oxygen–nickel neutral-atom pair in isolation, lowest electronic state found by scalar-relativistic r2SCAN => HOMO level at 0.9 Å separation -4.93 eV, HOMO level at 1 Å separation -5.15 eV, HOMO level at 1.1 Å separation -5.38 eV, HOMO level at 1.2 Å separation -5.56 eV, HOMO level at 1.3 Å separation -5.69 eV, HOMO level at 1.4 Å separation -5.77 eV
amorphous In-Ga-Zn oxide (In:Ga:Zn = 1:3:2), O atom (bonded to 1 In, 1 Ga and 1 Zn; 2.95 Å from the defect) at an O vacancy holding one H (charge -1; as H on metal; the missing O was bonded to 2 In and 1 Ga; nearest metals Ga at 1.8 Å, In at 1.8 Å, In at 2.0 Å, Ga at 3.2 Å and Ga at 3.2 Å) by r²SCAN (remark: such values missed their lab check; a learned potential made the glass; it may ionize in a larger cell; metals trap two of the electrons, and in HSE06 such forms are almost never as stable as charge +1) => NQCC C_Q for ¹⁷O 4.62 MHz, electric field gradient asymmetry parameter 0.60
hexagonal tin tantalum sulfide (SnTa3S6) (P63/mcm, hexagonal), r2SCAN structure by HSE06 + Boltzmann transport with a constant mean free path (remark: the same calculation in r2SCAN missed its lab check; so anisotropic that a polycrystal's value can lie far from the mean) => apparent carrier concentration from the magnitude of the mean Hall coefficient at 295 K 0.510 ×10²² cm⁻³, Hall mobility at 295 K divided by the mean free path in nm 3.22 cm²/(V s)
gas-phase reaction InMeF2 → InMeF + F by ωB97M(2)//PBE0-D3(BJ) (remark: not checked against measurements) => bond-breaking enthalpy at 298 K 466.1 kJ/mol
cubic Rh (Fm-3m, cubic), N interstitial at the (111) ISF by PBEsol on r2SCAN geometries (remark: not checked against measurements) => segregation energy at the lowest-energy site in the fault (negative = bound) 0.132 eV, segregation energy at the lowest-energy site near the fault (negative = bound) 0.002 eV
shorted PbZr0.5Ti0.5O3-based FeCAP (P4mm phase, (001) orientation) with Cu(001) electrodes, 17 cation planes thick, ending in PbO, ordered alloy, fcc Cu strained to fit the film, single domain, planes counted from the interface that the polarization points away from by r2SCAN+rVV10 (remark: not checked against measurements; an interface reacted) => mean Bader charge per cation in cation plane 1 1.28 e, mean Bader charge per cation in cation plane 2 2.44 e, mean Bader charge per cation in cation plane 3 1.39 e, mean Bader charge per cation in cation plane 4 2.46 e, mean Bader charge per cation in cation plane 5 1.40 e, mean Bader charge per cation in cation plane 6 2.46 e
a free-standing (010) film of 6 cation layers cut from monoclinic (P21/c) ZrO2, with 1 NH3 taken up on each face per 27 Å² cell by r2SCAN+rVV10 (remark: not checked against measurements) => average M–OH bond length for surface OH coordinated to 2 cations 2.18 Å, mean Bader charge q_B of surface OH species shared by 2 metal centres -0.71 e
a-Al2O3 (7.2 OH/nm²), Ti atom (bonded to 4 O, and to O of the surface) of intact adsorbed Ti(OMe)4, coverage 0.90 per nm² by r2SCAN+rVV10 (remark: one small patch, and a learned potential made the glass; the surface is metastable, as it has a lower form) => shortest Ti-O bond distance 1.77 Å, Ti-O bond length (max) 1.95 Å, r(Ti_ads–O_surf) 2.36 Å, z − z(top heavy atom of the adsorbate-free surface) 0.0 Å